## Mo(110)-(2×1) with 0.5 ML of O in threefold hollow sites, O atom (in C4H10O3P; bonded to P, and to 2 Mo of the surface) of reacted BuPO3H2 (split into C4H10O3P (on Mo) and H (on O)), coverage 0.55 × 10¹⁴ cm⁻²
r2SCAN+rVV10 results
remark: other products may be lower
O–P bond length: 1.55 Å
distance from O to the nearest surface Mo atom: 2.16 Å
max. O-Mo bond length (adsorbate-substrate): 2.25 Å
vertical position with respect to the top non-H surface atom prior to adsorption: 0.7 Å